Compound	Space group	Case	Method	Remark	Result
zinc-blende SiGe	-	+2.4% (110) biaxial strain	PBE	-	lowest zone-center optical phonon frequency (negative if imaginary) 378.1 cm^-1
TiOH2	P4/mmm, #123	-	LDA	-	mean density of states in a window of roughly ±0.2 eV centred on EF 0.050 states/eV per atom
Au4Si3	R-3m	-	PBE+D3	doubtful: it relaxed to a cell whose proportions differ from the given one's by over 8%	calculated Eg 0.00 eV
MgZn4O5	Cm	-	MACE-MPA-0 (machine-learned potential)	without LO-TO splitting	ω_max(Γ) 533 cm^-1